substitutional Ge at the Ga dangling-bond site (three N neighbours) near the interface between SiO2 and the polar faces of Al0.25Ga0.75N, in Al0.25Ga0.75N, 0.6 Å from the metal-polar Al0.25Ga0.75N(0001)/SiO2 interface (no. 1) | HISS (remark: one site in one model; one charge is only metastable; the defect moves or rebonds away from this site; the carrier is trapped on other atoms nearby; the same calculation in HSE06 missed its lab check) | E_t − E_v (-1/-2), Al0.25Ga0.75N 4.92 eV